DFT results

Crystal & Space group & System & Method & Calculated lowest direct bandgap [eV] \\
\hline
SrAl2TiO6 & C2/c & - & LDA & 4.042 \\
KCuTe & - & (11-20) film, about 11 Å thick (on the ordered crystal's own axes), with Na for the outermost K & HSE06 & 2.234 \\
In₂Sb₄Te₉ & Cm & 2D form, N = 2 layers & rev-vdW-DF2 & 0.316 \\
CaGeSeO₆ & P312 & (11-20) facet, 9.8 Å thin film & HISS+SOC & 5.106 \\